Q: What does r²SCAN give for ordered ZnSe0.875S0.125 (F-43m)?
A: The heat of formation is -0.9 eV/atom.

Task: estimate the r²SCAN result for a disordered solid solution of Y0.25Mg0.75B2 (P6/mmm).
Answer: heat of formation -0.3 eV/atom

Task: estimate the r²SCAN result for a disordered solid solution of Si0.933W0.067C (F-43m).
Answer: heat of formation -0.2 eV/atom

Task: estimate the r²SCAN result for a disordered solid solution of Si1.875Fe1.125N4 (P63/m).
Answer: heat of formation -0.6 eV/atom

Task: estimate the r²SCAN result for 2H-GaP.
Answer: heat of formation -0.5 eV/atom
Experiment gives GaP (cubic, F-43m) a formation enthalpy of -102 kJ/mol.

Task: estimate the r2SCAN+U result for the potassium nickel oxide K4Ni3O6 (P1).
Answer: heat of formation -1.3 eV/atom

Task: estimate the r²SCAN result for La3MnGaS7 (P63).
Answer: heat of formation -2.0 eV/atom

Q: What does r2SCAN+U give for the lanthanum molybdenum oxide La3MoO6 (R-3)?
A: The heat of formation is -3.3 eV/atom.

Q: What does r²SCAN give for a random alloy of SrRhIr (Fd-3m)?
A: The heat of formation is -0.3 eV/atom.

Q: What does r2SCAN+rVV10 give for a random alloy of CaSrN (R-3m)?
A: The heat of formation is -0.8 eV/atom.

Q: What does r2SCAN+U give for a random alloy of Ni1.75Mg0.25V2O7 (P21/c)?
A: The heat of formation is -2.1 eV/atom.

Q: What does r²SCAN give for Be2GeSiP4 (I-4)?
A: The heat of formation is -0.4 eV/atom.

Q: What does r²SCAN give for a disordered solid solution of In0.75Rh0.25N (P63mc)?
A: The heat of formation is 0.2 eV/atom.

Task: estimate the r²SCAN result for a disordered solid solution of (Cu0.75P0.25)2O (Pn-3m) (remark: The cell didn't keep the structure that is given, since its atoms moved up to 2.7 Å from their sites and it was strained by 6%, so its values are those of a distorted form).
Answer: heat of formation -0.5 eV/atom

Task: estimate the r²SCAN result for Ge2ON2 (Cmc21).
Answer: heat of formation -0.7 eV/atom

Q: What does r²SCAN give for a disordered solid solution of Ir0.492Rh0.508 (Fm-3m)?
A: The heat of formation is 0.0 eV/atom.